First-principles data

HNEt2 adsorbed on bare Co(0001), coverage 1.19 per nm², intact
functional: r2SCAN+rVV10
shortest bond from adsorbate N to surface Co: 2.13 Å
largest Δr(C–N) upon adsorption: 0.033 Å
largest Δr(C–H) upon adsorption: -0.013 Å